Calculated properties

| formula | symmetry | case | theory | remark | result | lab value |
|---|---|---|---|---|---|---|
| Ga7 In1 Sb8 | F4̄3m, cubic | - | PBEsol | - | ΔEf -0.09 eV atom⁻¹ | - |
| Cd1 Mg2 S2 Se2 Zn1 | C2, monoclinic | - | PBEsol | without LO-TO splitting | highest Γ-point phonon frequency 341 cm⁻¹ | - |
| Ge4TeSSe6 | P3m1 | - | r2SCAN+rVV10 | - | ΔEf -0.14 eV atom⁻¹ | - |
| Rh1 Sn2 | Fm3̄m, cubic | (001) biaxial strain, ε∥ = +2%, ε⊥ = 0 | PET-MAD-S 1.6 (machine-learned potential) | without LO-TO splitting | highest Γ-point phonon frequency 148 cm⁻¹ | - |
| PbHg3ZnTe5 | R3m | on the lattice of CdHg3ZnTe5 | PBE0 | - | computed band gap Eg 1.28 eV | - |
| In3AlP2Sb2 | Cm | - | HSE06 | - | electron effective mass m* 0.08 m_0 | - |
| Mg3 Mo1 P4 | Pmn2₁, orthorhombic | uniaxial strain ε = -0.5% along [100] | HSE06 | - | computed band gap Eg 1.24 eV | - |
| As4 Se5 | P2₁/m, monoclinic | under an applied pressure of 1.5 GPa | M11-L | - | computed min. direct gap 1.681 eV | - |
| Al3 As1 Sb2 | Cm, monoclinic | - | MACE-MPA-0 (machine-learned potential) | - | bulk elastic modulus 56 GPa | - |
| α-AgAlO₂ | - | - | HSE06 | - | cell length a 2.889 angstrom; unit cell dimension c 18.33 angstrom; ρ 6.273 g/cc; average distance from each atom to its closest neighbor 1.966 angstrom | a = 2.89, c = 18.27 Å |
| Cl2 S1 Zn2 | P3̄m1, trigonal | - | HSE06+D3 | - | computed band gap Eg 2.62 eV | - |
| S2 Se4 Sn3 | P3m1, trigonal | - | HSEsol+SOC | - | computed min. direct gap 1.179 eV | - |
| Ta3ZrVN5 | P3m1 | - | r2SCAN | - | computed band gap Eg 0.00 eV | - |
| Ag1 Sn3 | P4/mmm, tetragonal | - | PET-OMat-S (machine-learned potential) | - | ΔEf 0.03 eV atom⁻¹ | - |
| Ge3 S2 Sn2 Te3 | Cm, monoclinic | - | r2SCAN | - | average volume per atom 27.3 Å^3/atom | - |
| NbSn3S8 | P-3m1 | - | r2SCAN+D3(BJ) | doubtful: the cell and its end members may not have kept one structure | SnS₂–NbS₂ mixing energy (P3̄m1 endmembers as reference) 66.24 meV/atom | - |